Calculated properties

Calculations on monoclinic LiRhP₂O₇ [P2₁] with DFT-r2SCAN yield a me* of 1.70 m_e.